We ran r2SCAN+D3(BJ) on monoclinic PtPdNa4Se4 (Cm, #8) (remark: doubtful: it includes the strain energy of another functional's geometry) and found that its E_mix (ref. Na2PtSe2 and Na2PdSe2, both Cmc21) is 0.042 meV atom⁻¹.